Simulation summary

δ′-NbN, +2% uniaxial strain along [0001], other dimensions held
functional: DFT-PBE
remark: without LO-TO splitting
highest Γ-point phonon frequency: 610 cm⁻¹